DFT results

| Crystal | Method | Remark | Grain boundary energy per unit area [J/m²] |
|---|---|---|---|
| hcp-Hf symmetric tilt GB, GB plane (30-31), tilt axis [1-210] | RPBE | the same calculation in r2SCAN missed its lab check | 0.713 |